First-principles data

| Formula | Symmetry | Functional | Remark | Bulk modulus [GPa] |
|---|---|---|---|---|
| triclinic W2Hg3ZnO8 | No. 1 | PBEsol | - | 50 |
| hexagonal Al3RhLa3Ge2 | No. 189 | PBEsol | - | 83 |
| Ag5InF8 | C2/m | r2SCAN | - | 47 |
| rhombohedral HgSnS2 | No. 160 | r2SCAN | - | 33 |
| orthorhombic CuLiTi4 | No. 65 | PET-OMat-S (machine-learned potential) | - | 87 |
| Sr4Mn4Sn3Ge | I4mm | r2SCAN | not the ground state; doubtful | 42 |
| cubic Ni3W | No. 221 | PBEsol | - | 263 |
| SrZn2F6 | P-31m | PET-MAD-S 1.6 (machine-learned potential) | - | 74 |
| tetragonal CoRuHfP2 | No. 119 | PET-OMat-S (machine-learned potential) | - | 205 |
| tetragonal CuPd3Fe2 | No. 123 | EAM (force field) | - | 168 |
| tetragonal Ag3RuY4 | No. 123 | PET-OMat-S (machine-learned potential) | - | 73 |
| monoclinic CdZn2Pt6Rh3 | No. 12 | MACE-MPA-0 (machine-learned potential) | - | 216 |
| rhombohedral ZnSnSbBi | No. 160 | LDA | - | 46 |
| monoclinic Sr4Br7Cl | No. 6 | PBEsol | - | 20 |
| RhZnCu4 | F-43m | PBEsol | - | 170 |
| rhombohedral Nb3W4 | No. 160 | MACE-MPA-0 (machine-learned potential) | - | 292 |
| tetragonal CuTa2 | No. 140 | PET-OMat-S (machine-learned potential) | - | 196 |
| trigonal HfMoTiC3 | No. 156 | PBEsol | - | 183 |
| tetragonal AlNi2Mg | No. 123 | PBEsol | - | 122 |
| orthorhombic RuNb2TiN4 | No. 25 | PET-OMAD-S (machine-learned potential) | doubtful: the cell is unstable against strain in DFT | 263 |
| tetragonal GaIn3Sb4 | No. 115 | PBEsol | - | 44 |
| orthorhombic CdSr2Se3 | No. 71 | PBEsol | - | 50 |
| cubic BiIn4P3 | No. 215 | r2SCAN | - | 57 |
| hexagonal In2AuPtTi2 | No. 187 | MACE-MPA-0 (machine-learned potential) | - | 111 |
| tetragonal Al4Sc5Y | No. 123 | PBEsol | - | 70 |
| tetragonal Bi2Ca5O2 | No. 123 | PBEsol | - | 55 |
| monoclinic Sc4AsSbPBi | No. 10 | PBEsol | - | 80 |
| orthorhombic AlCo2Lu2 | No. 71 | PBEsol | - | 114 |
| antiperovskite Sc3InN | Pm-3m | PBEsol | - | 115 |
| monoclinic Y2Ba2O5 | No. 12 | BEEF-vdW | - | 95 |
| tetragonal InAuAt4 | No. 82 | PBEsol | - | 10 |
| AgInSeTe | Cc | PBEsol | - | 49 |